Simulation summary

When MgYInCu (space group F-43m, no. 216) is calculated with PET-OMat-S (machine-learned potential) (remark: without LO-TO splitting), the highest Γ-point phonon frequency is 201 cm-1.
We ran vdW-DF3-opt2 on CdHg2Zn2Te5 (space group R3m, no. 160) and found that its formation energy is -0.24 eV per atom.
We ran PET-MAD-S 1.6 (machine-learned potential) on BeZn4S4Te (space group R3m, no. 160) and found that its cell volume per atom is 20.2 Å^3/atom.
We ran HSE06 on Ga2Al2BSb5 (space group R3m) and found that its cell volume per atom is 26.9 Å^3/atom.